GaN, gallium-on-nitrogen antisite defect (GaN), charge +2, spin 1, about C3v symmetry, nucleus: Ga with 4 Ga at 2.37 to 2.59 Å, part of the defect and with the most spin / HSE06 (remark: the isotropic part lacks core polarization) / smallest-magnitude principal value of the ⁶⁹Ga hyperfine tensor -128 MHz / middle principal value of A(⁶⁹Ga) by magnitude -128 MHz / ⁶⁹Ga A-tensor eigenvalue of largest magnitude -360 MHz
monoclinic Ga₂O₃, gallium vacancy (VGa), charge -1, spin 1, on the Ga site with 4 O at a mean 1.84 Å, about C2h symmetry, nucleus: Ga with 6 O at 1.93 to 2.10 Å, 3.47 Å from the atom with the most spin, mean of 2 alike / HSE06 (remark: the isotropic part lacks core polarization) / smallest-magnitude principal value of the ⁶⁹Ga hyperfine tensor -0.64 MHz / middle principal value of A(⁶⁹Ga) by magnitude -1.14 MHz / ⁶⁹Ga A-tensor eigenvalue of largest magnitude -1.40 MHz
GaP, vacancy–vacancy complex (VGa–VP), charge -1, spin 1/2, about Cs symmetry, nucleus: Ga with 3 P at 2.33 to 2.34 Å, with the most spin, mean of 2 alike / HSE06 (remark: this charge is never the stable one; the isotropic part lacks core polarization) / smallest-magnitude principal value of the ⁶⁹Ga hyperfine tensor 204 MHz / middle principal value of A(⁶⁹Ga) by magnitude 205 MHz / ⁶⁹Ga A-tensor eigenvalue of largest magnitude 338 MHz
GaAs, arsenic-on-gallium antisite defect (AsGa), charge +1, spin 1/2, about Td symmetry, nucleus: Ga with 4 As at 2.45 to 2.46 Å, 4.63 Å from the atom with the most spin, mean of 12 alike / HSE06 (remark: the isotropic part lacks core polarization) / smallest-magnitude principal value of the ⁶⁹Ga hyperfine tensor -1.35 MHz / middle principal value of A(⁶⁹Ga) by magnitude -1.51 MHz / ⁶⁹Ga A-tensor eigenvalue of largest magnitude -1.73 MHz